Relaxed structures from a DFT study of a vacancy of O next to a vacancy of O in Al2O3 (R-3c)

They can include metastable forms and reference structures, such as a clean host or a free molecule. Learned potentials proposed many of the starting structures, and made any amorphous part.

A periodic cell (Al76O112, charge -2), relaxed in HSE06:
188
Lattice="4.7596 10.9917 -4.3321 7.1393 -9.6178 -4.3321 -11.8989 -1.374 -4.3321" pbc="T T T"
Al 0.008 -0.006 -11.097
Al 0.008 -2.761 -10.604
Al -2.362 1.363 -10.598
Al 2.383 1.379 -10.6
O -0.665 1.33 -9.883
O -3.111 -5.386 -9.753
O -0.911 -4.148 -9.788
O -3.099 -2.855 -9.752
O 1.656 -2.867 -9.751
O -0.705 -1.274 -9.833
O 1.472 0.001 -9.766
O -3.097 2.856 -9.76
O 1.671 2.88 -9.765
O -0.916 4.129 -9.756
O 4.024 -1.266 -9.743
O -3.288 -0.003 -9.742
O 6.195 0.004 -9.714
O 4.023 1.268 -9.743
O -3.109 5.375 -9.749
Al -4.754 -5.492 -8.904
Al 0.01 -5.495 -8.916
Al 2.369 -1.373 -8.903
Al 7.137 -1.375 -8.894
Al -4.749 2.729 -8.896
Al 0.022 2.749 -8.927
Al 4.751 2.757 -8.901
Al -2.383 6.852 -8.9
Al -2.311 -1.345 -8.791
Al -0.022 0.01 -8.466
Al -4.757 -8.243 -8.435
Al -2.372 -4.096 -8.438
Al 2.369 -4.122 -8.413
Al -4.758 -0.005 -8.415
Al 4.76 0.001 -8.415
Al 9.52 -0.004 -8.419
Al -2.367 4.089 -8.416
Al 2.383 4.14 -8.429
Al -4.751 8.235 -8.428
O -1.614 -2.649 -7.677
O -3.815 -9.621 -7.615
O -1.644 -8.352 -7.586
O -6.417 -8.343 -7.61
O -4.028 -6.758 -7.586
O 0.724 -6.75 -7.578
O -6.217 -5.496 -7.584
O -1.461 -5.491 -7.593
O -4.029 -4.234 -7.576
O 0.717 -4.219 -7.577
O 5.49 -4.232 -7.576
O -6.421 -2.643 -7.578
O 3.113 -2.636 -7.579
O 7.865 -2.641 -7.578
O -3.903 -1.379 -7.592
O 0.936 -1.37 -7.585
O 5.683 -1.377 -7.574
O 10.449 -1.387 -7.604
O -6.423 -0.114 -7.583
O 3.117 -0.109 -7.579
O 7.867 -0.112 -7.576
O -4.015 1.479 -7.626
O 0.79 1.523 -7.618
O 5.485 1.49 -7.576
O 10.251 1.489 -7.604
O -6.211 2.74 -7.589
O -1.423 2.711 -7.618
O 8.062 2.748 -7.575
O 3.313 2.763 -7.583
O -4.012 3.996 -7.58
O 0.735 4.026 -7.59
O 5.488 4.021 -7.574
O -6.4 5.599 -7.59
O -1.654 5.591 -7.578
O 3.109 5.617 -7.58
O -3.842 6.851 -7.58
O 0.916 6.863 -7.573
O -6.396 8.125 -7.612
O -1.671 8.112 -7.564
O -4.023 9.724 -7.586
O 3.291 -5.47 -7.541
Al -2.089 0.976 -7.136
Al -7.135 -6.873 -6.739
Al -2.37 -6.86 -6.747
Al 2.372 -6.857 -6.725
Al -4.748 -2.736 -6.729
Al -0.091 -2.681 -6.742
Al 4.761 -2.747 -6.735
Al 9.522 -2.743 -6.738
Al -7.127 1.38 -6.735
Al 2.388 1.38 -6.743
Al 7.142 1.374 -6.727
Al -4.756 5.463 -6.727
Al -0.002 5.489 -6.737
Al 4.758 5.503 -6.738
Al -2.383 9.613 -6.729
Al -4.758 -5.489 -6.26
Al -0.004 -5.463 -6.27
Al 4.756 -5.501 -6.259
Al -7.147 -1.38 -6.254
Al 2.367 -1.38 -6.262
Al -9.52 2.747 -6.262
Al -4.668 2.681 -6.255
Al -0.012 2.736 -6.268
Al 4.764 2.751 -6.258
Al 2.376 6.873 -6.258
Al 7.141 6.862 -6.259
Al 2.372 -9.611 -6.232
Al 7.156 -1.368 -6.241
Al -2.389 6.86 -6.25
Al -2.671 -0.976 -5.861
O 4.028 -9.732 -5.393
O 1.637 -8.125 -5.385
O 6.411 -8.131 -5.421
O -0.918 -6.851 -5.417
O 3.83 -6.857 -5.393
O -3.106 -5.591 -5.419
O 1.641 -5.599 -5.407
O 6.413 -5.603 -5.418
O -5.495 -4.027 -5.407
O -0.747 -3.996 -5.417
O 4.033 -4.006 -5.407
O -8.072 -2.763 -5.414
O -3.337 -2.711 -5.378
O 1.451 -2.74 -5.408
O 6.219 -2.745 -5.411
O -10.245 -1.49 -5.421
O -5.55 -1.523 -5.379
O -0.744 -1.478 -5.371
O 4.028 -1.486 -5.415
O -7.876 0.109 -5.418
O 1.663 0.114 -5.414
O 6.399 0.114 -5.426
O -10.442 1.377 -5.423
O -5.696 1.37 -5.412
O -0.856 1.379 -5.404
O 3.841 1.377 -5.416
O -7.872 2.636 -5.418
O 1.661 2.643 -5.419
O 6.407 2.634 -5.427
O -5.476 4.219 -5.42
O -0.73 4.234 -5.421
O 4.031 4.235 -5.416
O -3.299 5.491 -5.404
O 1.457 5.496 -5.413
O 6.223 5.489 -5.415
O -0.732 6.758 -5.411
O 4.035 6.753 -5.42
O 1.657 8.343 -5.387
O 6.411 8.345 -5.423
O 3.837 9.618 -5.422
O -3.146 2.649 -5.32
Al 4.759 -8.24 -4.578
Al -2.392 -4.089 -4.581
Al 2.37 -4.111 -4.576
Al -9.519 0 -4.582
Al -0.001 0.005 -4.582
Al 4.76 -0.001 -4.569
Al -2.387 4.096 -4.559
Al 2.38 4.122 -4.575
Al 4.761 8.242 -4.582
Al -4.737 -0.01 -4.531
Al -2.448 1.345 -4.206
Al 2.378 -6.868 -4.083
Al -4.781 -2.749 -4.07
Al -0.011 -2.729 -4.101
Al 4.76 -2.748 -4.09
Al -7.129 1.373 -4.094
Al 2.379 1.375 -4.095
Al -0.006 5.492 -4.093
Al 4.769 5.485 -4.089
O 0.916 -4.115 -3.25
O -1.471 0.003 -3.255
O 3.112 2.86 -3.25
O 0.92 4.119 -3.254
O 3.106 5.38 -3.258
O 3.105 -5.379 -3.245
O -1.663 -2.856 -3.237
O 3.108 -2.861 -3.248
O 0.732 -1.26 -3.238
O -6.232 -0.001 -3.231
O 3.299 -0.004 -3.249
O -4.054 1.274 -3.164
O 0.74 1.26 -3.239
O -1.661 2.855 -3.245
O -4.095 -1.33 -3.113
Al -2.398 -1.363 -2.399
Al 2.376 -1.378 -2.406
Al -0.017 2.742 -2.424
Al -0.003 0 -1.938

A periodic cell (Al76O112, charge +2), relaxed in HSE06:
188
Lattice="4.7596 10.9917 -4.3321 7.1393 -9.6178 -4.3321 -11.8989 -1.374 -4.3321" pbc="T T T"
Al 0 0 -11.126
Al 0.008 -2.758 -10.595
Al -2.375 1.378 -10.583
Al 2.396 1.389 -10.602
O -3.134 -2.909 -9.784
O 4.05 -1.272 -9.753
O 1.503 -0.022 -9.786
O -3.105 -5.394 -9.748
O -0.928 -4.111 -9.74
O 1.653 -2.863 -9.749
O -0.738 -1.235 -9.707
O -3.255 0 -9.702
O 6.223 -0.004 -9.75
O -0.724 1.236 -9.697
O 4.032 1.258 -9.741
O -3.104 2.853 -9.735
O 1.647 2.852 -9.738
O -0.924 4.119 -9.74
O -3.109 5.38 -9.746
Al -2.436 -1.474 -9.028
Al -4.76 -5.492 -8.903
Al 0.003 -5.487 -8.904
Al 2.429 -1.407 -8.912
Al 7.138 -1.385 -8.916
Al -4.76 2.752 -8.905
Al 0.003 2.762 -8.895
Al 4.755 2.752 -8.901
Al -2.382 6.871 -8.913
Al 0.183 0.012 -8.54
Al -4.758 -8.232 -8.413
Al -2.381 -4.15 -8.437
Al 2.377 -4.131 -8.425
Al -4.759 0.004 -8.419
Al 4.763 0.007 -8.418
Al 9.516 -0.004 -8.432
Al -2.382 4.124 -8.427
Al 2.383 4.121 -8.416
Al -4.755 8.24 -8.428
O -3.843 -9.614 -7.579
O -6.405 -8.363 -7.565
O -1.67 -8.346 -7.576
O -4.031 -6.751 -7.572
O 0.726 -6.754 -7.58
O -6.214 -5.49 -7.575
O -1.456 -5.486 -7.577
O 3.308 -5.506 -7.589
O -4.018 -4.227 -7.585
O 0.726 -4.227 -7.585
O 5.485 -4.224 -7.581
O -6.409 -2.631 -7.584
O 3.104 -2.639 -7.585
O 7.864 -2.638 -7.599
O -1.642 -2.55 -7.622
O -3.817 -1.382 -7.615
O 0.917 -1.357 -7.593
O 5.68 -1.374 -7.586
O 10.44 -1.367 -7.573
O -6.409 -0.113 -7.583
O 3.107 -0.117 -7.586
O 7.873 -0.109 -7.578
O -4.026 1.473 -7.554
O 0.718 1.459 -7.571
O 5.49 1.489 -7.583
O 10.246 1.483 -7.576
O -6.213 2.739 -7.575
O -1.457 2.729 -7.571
O 3.301 2.747 -7.578
O 8.068 2.742 -7.573
O -4.021 3.994 -7.563
O 0.725 3.997 -7.574
O 5.49 4.008 -7.579
O -6.411 5.605 -7.579
O -1.647 5.606 -7.587
O 3.11 5.611 -7.583
O -3.834 6.867 -7.583
O 0.925 6.873 -7.589
O -6.417 8.127 -7.579
O -1.647 8.139 -7.591
O -4.032 9.733 -7.587
Al -4.766 -2.755 -6.756
Al 9.513 -2.764 -6.762
Al -7.141 -6.866 -6.737
Al -2.388 -6.858 -6.727
Al 2.372 -6.86 -6.734
Al 0.018 -2.74 -6.743
Al 4.755 -2.747 -6.738
Al -7.147 1.366 -6.746
Al -2.382 1.417 -6.704
Al 2.393 1.373 -6.726
Al 7.131 1.372 -6.745
Al -4.757 5.491 -6.744
Al 0.003 5.498 -6.742
Al 4.76 5.495 -6.739
Al -2.396 9.603 -6.727
Al -4.762 -5.498 -6.255
Al -0.003 -5.491 -6.252
Al -7.152 -1.374 -6.27
Al -2.378 -1.417 -6.292
Al 2.388 -1.366 -6.25
Al 7.111 -1.386 -6.283
Al -9.514 2.747 -6.259
Al -4.778 2.74 -6.253
Al 4.764 2.751 -6.253
Al -2.371 6.858 -6.27
Al 2.381 6.866 -6.259
Al 7.139 6.87 -6.257
Al 2.38 -9.618 -6.203
Al 4.765 -5.48 -6.234
Al 0.007 2.754 -6.241
O 4.033 -9.726 -5.42
O 1.657 -8.127 -5.417
O 6.406 -8.135 -5.418
O -0.926 -6.867 -5.414
O 3.839 -6.876 -5.423
O -3.113 -5.606 -5.41
O 1.651 -5.606 -5.418
O 6.414 -5.606 -5.398
O -5.484 -3.997 -5.422
O -0.738 -3.994 -5.433
O 4.026 -4.006 -5.414
O 6.212 -2.751 -5.417
O -8.06 -2.747 -5.419
O -3.302 -2.729 -5.425
O 1.453 -2.739 -5.422
O -10.249 -1.489 -5.413
O -5.477 -1.459 -5.425
O -0.733 -1.473 -5.442
O 4.034 -1.483 -5.418
O -7.867 0.117 -5.411
O 1.65 0.113 -5.413
O 6.425 0.114 -5.421
O -10.439 1.374 -5.411
O -5.676 1.357 -5.403
O -0.942 1.382 -5.382
O 3.84 1.374 -5.416
O -3.118 2.55 -5.374
O -7.863 2.639 -5.412
O 1.649 2.631 -5.412
O 6.429 2.629 -5.412
O -5.486 4.227 -5.411
O -0.741 4.227 -5.412
O 4.036 4.233 -5.413
O -3.303 5.486 -5.42
O 1.455 5.49 -5.422
O 6.219 5.496 -5.411
O -0.728 6.751 -5.425
O 4.028 6.76 -5.416
O 1.646 8.363 -5.431
O 6.409 8.358 -5.417
O 3.831 9.624 -5.424
Al 4.763 -8.24 -4.565
Al -2.377 -4.124 -4.57
Al 2.377 -4.119 -4.572
Al -9.523 -0.007 -4.579
Al -0.001 -0.004 -4.578
Al 4.764 0.003 -4.58
Al -2.379 4.15 -4.56
Al 2.383 4.121 -4.575
Al 4.758 8.241 -4.582
Al -4.942 -0.012 -4.457
Al 2.381 -6.867 -4.082
Al -4.762 -2.762 -4.101
Al 0 -2.752 -4.092
Al 4.757 -2.747 -4.09
Al -7.188 1.407 -4.085
Al 2.375 1.371 -4.085
Al 0 5.492 -4.094
Al 4.763 5.493 -4.093
Al -2.323 1.474 -3.968
O 0.921 -4.123 -3.254
O -1.655 -2.853 -3.262
O 3.104 -2.859 -3.252
O 0.711 -1.255 -3.253
O -4.035 -1.236 -3.3
O -1.504 0 -3.295
O -4.021 1.235 -3.29
O 3.114 5.38 -3.251
O 3.111 -5.386 -3.249
O -6.262 0.022 -3.211
O 3.299 0 -3.249
O 0.714 1.26 -3.244
O -1.626 2.909 -3.213
O 3.105 2.857 -3.246
O 0.927 4.125 -3.248
Al -2.385 -1.378 -2.414
Al 2.375 -1.377 -2.412
Al 0.028 2.76 -2.382
Al 0.009 0.001 -1.919

A periodic cell (Al76O112, charge +3, net moment 1 μB), relaxed in HSE06:
188
Lattice="4.7596 10.9917 -4.3321 7.1393 -9.6178 -4.3321 -11.8989 -1.374 -4.3321" pbc="T T T"
Al -0.002 -0.001 -11.084
Al 0.008 -2.754 -10.6
Al -2.379 1.38 -10.598
Al 2.372 1.375 -10.586
O -0.918 -4.13 -9.761
O -3.112 -2.863 -9.752
O -0.726 -1.256 -9.754
O -0.923 4.13 -9.763
O -3.104 -5.387 -9.748
O 1.652 -2.871 -9.75
O 4.02 -1.276 -9.746
O 6.184 -0.057 -9.716
O -3.299 0.002 -9.742
O 1.455 0 -9.748
O -0.738 1.261 -9.737
O 4.037 1.255 -9.748
O -3.108 2.854 -9.739
O 1.655 2.864 -9.749
O -3.111 5.388 -9.747
Al -2.376 -1.38 -8.977
Al -4.76 -5.496 -8.904
Al 0.014 -5.484 -8.916
Al 2.375 -1.382 -8.912
Al 7.138 -1.411 -8.879
Al 4.74 2.748 -8.893
Al -4.761 2.757 -8.911
Al 0.012 2.764 -8.934
Al -2.387 6.879 -8.909
Al -2.378 -4.154 -8.452
Al -2.378 4.16 -8.45
Al -4.758 -8.241 -8.415
Al 2.384 -4.118 -8.443
Al -4.759 -0.01 -8.418
Al 0.02 0 -8.435
Al 4.747 -0.016 -8.395
Al 9.52 -0.009 -8.417
Al 2.385 4.13 -8.417
Al -4.765 8.239 -8.425
O -3.842 -9.616 -7.581
O -6.424 -8.353 -7.596
O -1.655 -8.354 -7.574
O -4.032 -6.754 -7.581
O 0.753 -6.757 -7.562
O -6.214 -5.487 -7.582
O -1.448 -5.508 -7.584
O 3.296 -5.526 -7.592
O 0.745 -4.253 -7.579
O -4.018 -4.227 -7.581
O 5.482 -4.24 -7.582
O -1.599 -2.679 -7.635
O -6.415 -2.633 -7.586
O 3.106 -2.645 -7.583
O 7.871 -2.64 -7.582
O 0.924 -1.374 -7.586
O 5.683 -1.382 -7.566
O 10.441 -1.375 -7.589
O -6.402 -0.114 -7.565
O 3.105 -0.116 -7.58
O 7.868 -0.106 -7.59
O 0.723 1.493 -7.581
O 5.498 1.487 -7.592
O 10.236 1.489 -7.596
O -6.193 2.724 -7.565
O 3.305 2.748 -7.58
O 8.059 2.746 -7.587
O -1.424 2.805 -7.612
O -4.009 3.98 -7.566
O 0.74 4.024 -7.583
O 5.486 4.004 -7.575
O -6.405 5.602 -7.584
O -1.645 5.624 -7.586
O 3.108 5.619 -7.579
O -3.834 6.866 -7.583
O 0.921 6.888 -7.576
O -6.417 8.131 -7.589
O -1.648 8.155 -7.58
O -4.033 9.732 -7.584
O -3.811 -1.368 -7.525
O -1.676 -0.128 -7.541
O -3.997 1.433 -7.519
Al -2.299 1.464 -6.901
Al -4.78 -2.768 -6.751
Al 0.064 -2.769 -6.75
Al 9.526 -2.755 -6.753
Al -4.759 5.485 -6.752
Al -7.132 -6.859 -6.747
Al -2.393 -6.872 -6.735
Al 4.755 -2.749 -6.735
Al -7.152 1.364 -6.746
Al 2.387 1.373 -6.743
Al 7.139 1.368 -6.731
Al 0.002 5.505 -6.738
Al 4.752 5.502 -6.728
Al -2.427 9.59 -6.712
Al 2.29 -6.668 -6.599
Al -2.29 -1.576 -6.398
Al -4.755 -5.494 -6.262
Al -7.174 -1.384 -6.282
Al 2.393 -1.371 -6.262
Al 7.132 -1.384 -6.25
Al -9.508 2.75 -6.256
Al 0.048 2.776 -6.284
Al -2.381 6.861 -6.259
Al -0.063 -5.474 -6.246
Al 4.78 -5.476 -6.246
Al -4.754 2.729 -6.249
Al 4.762 2.749 -6.244
Al 2.379 6.881 -6.245
Al 7.133 6.877 -6.244
Al 2.299 -9.708 -6.096
O 3.998 -9.676 -5.478
O 1.677 -8.115 -5.455
O 3.811 -6.876 -5.472
O -0.954 1.317 -5.48
O 6.403 -8.129 -5.431
O -0.924 -6.869 -5.41
O -3.106 -5.599 -5.414
O 1.599 -5.565 -5.362
O 6.415 -5.61 -5.411
O -5.482 -4.003 -5.415
O -0.745 -3.99 -5.417
O 4.019 -4.017 -5.415
O 6.214 -2.756 -5.414
O -8.068 -2.748 -5.418
O -3.296 -2.718 -5.405
O 1.449 -2.736 -5.413
O -10.246 -1.48 -5.422
O -5.509 -1.511 -5.426
O -0.753 -1.487 -5.434
O 4.032 -1.49 -5.415
O -7.84 0.113 -5.394
O 1.655 0.11 -5.423
O 6.424 0.109 -5.4
O -10.433 1.372 -5.415
O -5.631 1.359 -5.35
O 3.842 1.372 -5.416
O -3.089 2.537 -5.385
O -7.843 2.629 -5.408
O 1.654 2.633 -5.413
O 6.423 2.633 -5.401
O -5.473 4.217 -5.415
O -0.732 4.211 -5.416
O 4.038 4.235 -5.408
O -3.301 5.477 -5.42
O 1.454 5.499 -5.414
O 6.218 5.497 -5.407
O -0.734 6.742 -5.411
O 4.025 6.763 -5.412
O 1.63 8.386 -5.43
O 6.402 8.365 -5.419
O 3.814 9.642 -5.431
Al 4.759 -8.233 -4.579
Al -2.384 -4.126 -4.553
Al -9.517 -0.002 -4.57
Al 0.032 -0.039 -4.593
Al 4.758 -0.003 -4.582
Al 2.386 4.127 -4.571
Al -2.37 4.151 -4.571
Al 4.754 8.248 -4.581
Al 2.378 -4.09 -4.545
Al -4.967 -0.098 -4.532
Al -4.769 -2.777 -4.094
Al -0.014 -2.76 -4.081
Al 4.76 -2.748 -4.093
Al -7.171 1.413 -4.071
Al 2.378 1.376 -4.095
Al -2.172 1.472 -4.133
Al 0.008 5.486 -4.087
Al 4.765 5.492 -4.083
Al 2.376 -6.864 -4.019
O 0.704 -1.255 -3.257
O -4.05 -1.163 -3.279
O -1.508 0.015 -3.314
O 3.294 0.002 -3.25
O 0.701 1.261 -3.271
O 3.112 -5.381 -3.245
O 0.918 -4.114 -3.236
O 3.104 -2.856 -3.249
O -1.666 -2.843 -3.25
O -6.185 0.057 -3.185
O -1.63 2.885 -3.239
O 3.107 2.854 -3.243
O 0.929 4.122 -3.247
O 3.117 5.375 -3.245
Al -2.385 -1.355 -2.416
Al 2.369 -1.376 -2.409
Al 0.035 2.758 -2.383
Al 0.013 0.01 -1.918

A periodic cell (Al76O112, charge +4), relaxed in HSE06:
188
Lattice="4.7596 10.9917 -4.3321 7.1393 -9.6178 -4.3321 -11.8989 -1.374 -4.3321" pbc="T T T"
Al 0.07 -0.042 -11.091
Al -2.274 1.193 -10.724
Al -0.011 -2.758 -10.588
Al 2.386 1.368 -10.597
O 1.66 -2.854 -9.761
O -3.105 -2.844 -9.758
O -0.726 -1.25 -9.758
O -3.278 0.038 -9.756
O -0.75 1.299 -9.751
O -2.382 4.122 -9.751
O -3.114 -5.382 -9.745
O -0.928 -4.123 -9.749
O 4.028 -1.26 -9.749
O 1.449 0.002 -9.742
O 6.215 0.014 -9.736
O 4.022 1.264 -9.742
O 1.606 2.849 -9.744
Al -4.761 -5.474 -8.987
Al -0.015 -5.5 -8.901
Al -2.383 -1.372 -8.904
Al 2.39 -1.375 -8.897
Al 7.14 -1.359 -8.901
Al 4.739 2.747 -8.909
Al 0.1 2.563 -8.775
Al -4.973 2.754 -8.775
Al -2.271 7.052 -8.775
Al -4.718 -8.259 -8.446
Al -2.361 -4.104 -8.443
Al 2.366 -4.123 -8.409
Al 0.001 -0.078 -8.407
Al -4.761 0.019 -8.434
Al 4.764 0.01 -8.41
Al 9.522 -0.026 -8.443
Al 2.363 4.114 -8.434
Al -4.746 8.236 -8.434
Al -2.382 4.123 -8.032
O -3.828 -9.632 -7.586
O -6.383 -8.397 -7.58
O -1.668 -8.361 -7.572
O 0.713 -6.76 -7.578
O -1.484 -5.496 -7.581
O 3.301 -5.495 -7.582
O -6.197 -5.449 -7.579
O -4.03 -4.161 -7.627
O 0.717 -4.24 -7.581
O 5.486 -4.234 -7.581
O -6.405 -2.618 -7.586
O -1.654 -2.624 -7.587
O 3.116 -2.646 -7.581
O 7.865 -2.623 -7.581
O 0.933 -1.403 -7.58
O 5.685 -1.36 -7.578
O 10.45 -1.378 -7.587
O -3.831 -1.331 -7.592
O -6.405 -0.091 -7.581
O -1.647 -0.113 -7.583
O 3.113 -0.121 -7.576
O 7.878 -0.089 -7.581
O 10.307 1.449 -7.627
O 5.488 1.503 -7.572
O -4.017 1.553 -7.65
O -1.439 2.703 -7.588
O 3.279 2.745 -7.581
O -4.082 4.016 -7.588
O 0.661 3.992 -7.65
O 5.468 4.009 -7.586
O -6.418 5.605 -7.583
O -1.624 5.649 -7.589
O 3.067 5.595 -7.592
O -3.789 6.824 -7.65
O 0.92 6.877 -7.583
O -6.381 8.105 -7.592
O -4.019 9.714 -7.581
O -4.095 -6.743 -7.517
O 0.731 1.418 -7.537
O -6.281 2.78 -7.537
O 8.103 2.796 -7.517
O -1.595 8.171 -7.537
Al -7.141 -6.869 -7.138
Al 2.365 -6.867 -6.753
Al -4.76 -2.664 -6.758
Al 4.766 -2.736 -6.753
Al 4.685 5.456 -6.758
Al -2.387 -6.875 -6.743
Al -0.007 -2.762 -6.744
Al 9.507 -2.735 -6.744
Al -2.391 1.336 -6.719
Al -7.171 1.367 -6.717
Al 2.399 1.353 -6.717
Al 7.135 1.383 -6.743
Al -4.79 5.524 -6.719
Al 0.036 5.508 -6.719
Al -2.374 9.648 -6.717
Al -4.657 -5.311 -6.392
Al 6.926 6.869 -6.392
Al 2.38 -9.615 -6.254
Al -0.023 -5.501 -6.265
Al 4.758 -5.495 -6.279
Al -7.139 -1.362 -6.265
Al -2.367 -1.375 -6.256
Al 2.379 -1.376 -6.254
Al 7.143 -1.352 -6.265
Al -9.524 2.75 -6.254
Al 4.747 2.746 -6.265
Al 2.373 6.884 -6.256
Al 0.003 2.729 -6.179
Al -4.781 2.755 -6.179
Al -2.366 6.885 -6.179
O 4.032 -9.726 -5.413
O 1.654 -8.133 -5.4
O 6.427 -8.132 -5.429
O -0.958 -6.873 -5.417
O 3.842 -6.855 -5.393
O -3.155 -5.603 -5.424
O 1.64 -5.622 -5.429
O 6.394 -5.608 -5.393
O -5.511 -4.044 -5.419
O -0.746 -4.012 -5.426
O 4.038 -4.021 -5.393
O -8.032 -2.779 -5.412
O 1.457 -2.751 -5.413
O -3.316 -2.749 -5.426
O 6.207 -2.731 -5.429
O -10.229 -1.512 -5.417
O -5.488 -1.491 -5.41
O -0.727 -1.487 -5.416
O 4.025 -1.488 -5.4
O -7.867 0.106 -5.409
O -3.119 0.12 -5.429
O 1.661 0.107 -5.404
O 6.422 0.144 -5.417
O -10.444 1.38 -5.4
O -5.684 1.374 -5.416
O -0.932 1.366 -5.401
O 3.84 1.381 -5.409
O -7.881 2.63 -5.404
O -3.103 2.65 -5.44
O 1.651 2.638 -5.416
O 6.42 2.68 -5.412
O -5.494 4.246 -5.401
O -0.745 4.234 -5.44
O 4.034 4.24 -5.41
O -3.296 5.484 -5.44
O 1.454 5.485 -5.429
O 6.256 5.496 -5.419
O 4.036 6.75 -5.426
O -0.719 6.756 -5.402
O 6.428 8.316 -5.424
O 1.649 8.361 -5.416
O 3.846 9.607 -5.426
Al 4.776 -8.254 -4.655
Al 2.36 -4.131 -4.655
Al -2.381 -4.123 -4.572
Al -9.51 -0.014 -4.576
Al -4.765 0.013 -4.565
Al 0.01 -0.008 -4.569
Al 4.765 0.018 -4.576
Al -2.382 4.123 -4.554
Al 2.37 4.114 -4.565
Al 4.759 8.246 -4.572
Al 2.342 -6.898 -4.114
Al -4.695 -2.705 -4.075
Al -0.027 -2.737 -4.11
Al 4.75 -2.701 -4.114
Al -7.152 1.375 -4.077
Al -2.374 1.365 -4.077
Al 2.383 1.365 -4.077
Al 0.003 5.508 -4.077
Al 4.688 5.534 -4.075
O 0.857 -4.154 -3.295
O -1.662 -2.865 -3.255
O 3.056 -5.387 -3.247
O 3.126 -2.92 -3.185
O 0.74 -1.282 -3.249
O -4.013 -1.236 -3.248
O -6.213 0.011 -3.244
O -1.448 -0.004 -3.248
O 3.314 -0.009 -3.24
O -4.027 1.276 -3.248
O 0.736 1.252 -3.246
O -1.653 2.862 -3.249
O 3.095 2.861 -3.244
O 0.906 4.121 -3.249
O 3.075 5.39 -3.248
Al -2.366 -1.37 -2.412
Al 2.386 -1.375 -2.411
Al 0.003 2.737 -2.421
Al 0.014 -0.014 -1.933
